Calculated properties

crystal & theory & remark & thermochemical reaction threshold ΔE(0 K) [eV] \\
\hline
gas-phase ion-pair formation e⁻ + LiCp → Li⁺ + Cp⁻ + e⁻ & PBE0-D3(BJ)//ωB97X-D3(BJ) & not checked against measurements & 7.36 \\